monoclinic HfTiVSe6 (Cm) (+3% strain applied along the [010] axis) was studied in r2SCAN+D3(BJ), where its volume equals 23 Å³/atom.
rhombohedral BaRhF6 (R-3m) was studied in SevenNet-0 (machine-learned potential), where its energy of formation equals -2.4 eV/atom.
orthorhombic Ni2Cu2Sn3 (Amm2) was studied in PET-OMat-S (machine-learned potential), where its lowest optical phonon at the zone centre (negative if imaginary) equals 52.39 cm⁻¹.
Within PET-OMat-S+D3(BJ) (machine-learned potential), CH4N2Se (Pmc21) (+3.6% shear strain between [100] and [001]) is found to have an energy relative to the unstrained cell of 0.117 meV/atom and a shear stress of -0.033 GPa.
monoclinic Ta6W (C2/m) (+4.5% isotropic strain within the (010) plane) was studied in r²SCAN, where its longest distance from W to its first shell of neighbours equals 2.822 Å and its strain normal to the (010) plane equals -4.827 %.
monoclinic W2TiS5Te (Cm) (+1% isotropic strain within the (001) plane) was studied in HSE06+D3, where its longest distance from Te to its first shell of neighbours equals 2.783 Å and its strain normal to the (001) plane equals -0.855 %.
tetragonal CeSc2In3 (P4/mmm) was studied in PET-OMat-S (machine-learned potential), where its volume equals 24 Å³/atom.
trigonal U4ReOsAl6 (P-3m1) (+1.5% strain applied along the [0001] axis) was studied in r²SCAN, where its net moment equals 0.9 μB/atom.
rhombohedral BaLa2Ir (R-3m) (+0.5% isotropic strain within the (0001) plane) was studied in HSE06, where its theoretical band gap equals 0.0 eV.
trigonal CsKTeF6 (P312) was studied in DD-RSH-CAM, where its theoretical band gap equals 8.4 eV.
Within PBEsol, tetragonal W2MnRu3 (P4/mmm) (remark: not the ground state) is found to have a density of 14.64 g/cm³, a mean distance to the nearest neighbour of 2.618 Å, a lattice constant a of 2.716 Å, a lattice constant c of 11.16 Å and a mean distance from the W site to its 14 nearest neighbours of 2.885 Å.
Within evGW@r2SCAN, trigonal MgCd2Zn3S6 (P3m1) (+1% isotropic strain within the (11-20) plane) is found to have a theoretical band gap of 3.0 eV.
Within LDA, hexagonal Mo2In2C (P6_3/mmc) (+2% biaxial strain in (0001), no Poisson relaxation) is found to have a density of states within about 0.2 eV of the Fermi level of 0.606 states/eV per atom.
A two-dimensional (2D) nanosheet of BiOI (both in-plane lattice constants changed by +1.5%) was studied in r²SCAN, where its mean distance to the nearest neighbour equals 2.711 Å, its height between the outermost atoms equals 6.076 Å, its shortest distance from Bi to its first shell of neighbours equals 2.361 Å and its longest distance from Bi to its first shell of neighbours equals 2.361 Å.
Within r²SCAN, tetragonal FeTi2Si2 (P4/mbm) is found to have a net moment of 0.4 μB/atom.
ZrIrSi (P-62m) was studied in LDA (remark: doubtful: it includes the strain energy of another functional's geometry), where its energy of formation equals -1.1 eV/atom.
Within r²SCAN, monoclinic Fe3Au8 (C2/m) is found to have a density of 16.12 g/cm³, a mean distance to the nearest neighbour of 2.774 Å, a lattice constant a of 9.172 Å, a lattice constant b of 3.979 Å, a lattice constant c of 10.17 Å and a β of the conventional cell of 104.6 °.
Within PET-OMAD-S (machine-learned potential), orthorhombic Ga2AlPAs2 (Imm2) is found to have an energy of formation of -0.4 eV/atom.
Within r²SCAN, Zr3Pd2Ni2Bi2P2 (Pm) is found to have a mean distance from the P site to its first shell of neighbours of 2.436 Å.
tetragonal CuFeSb (P4/nmm) was studied in rVV10, where its volume equals 16 Å³/atom.
BaNiBi2 (Cmcm) was studied in PET-OMat-S (machine-learned potential), where its volume equals 30 Å³/atom.
rhombohedral CaTiH6 (R-3m) was studied in WC (remark: doubtful: it relaxed to a cell whose proportions differ from the given one's by over 8%), where its energy of formation equals -0.2 eV/atom.
Within SOGGA, cubic Rb3CrTe4 (I-43m) (-0.5% isotropic strain within the (001) plane) is found to have a volume of 38 Å³/atom.
Within PBEsol, monoclinic La2CoAg (P2_1/m) is found to have a volume of 24 Å³/atom.